Calculations on orthorhombic dimolybdenum carbide in No. 60 (uniaxial tension along [010] in the ζ-Fe2N-type cell (a < c < b), remaining stress components fully relaxed) with DFT-r2SCAN (remark: past the first instability in r2SCAN) yield a transverse strain ε_[100] under an applied tensile strain of 12.5% of -3.9 %, a transverse strain ε_[100] under an applied tensile strain of 15% of -4.6 %, a transverse strain ε_[100] under an applied tensile strain of 17.5% of -5.4 % and a transverse strain ε_[100] under an applied tensile strain of 20% of -6.1 %.
With DD-PBE0 on HSE06 geometries, we obtain for a Si substitutional on Y in bixbyite yttrium oxide (charge 0, spin 1/2, on the Y site with 6 O at a mean 2.28 Å, about C1 symmetry, nucleus: Si with 4 O at 1.66 to 1.69 Å, part of the defect, 3.77 Å from the atom with the most spin) (remark: this charge is never the stable one; the isotropic part lacks core polarization) an isotropic part of the ²⁹Si hyperfine tensor of -23.2 MHz and an axial spin-dipolar term b of the ²⁹Si A-tensor (A∥ = a_iso + 2b) of -0.79 MHz.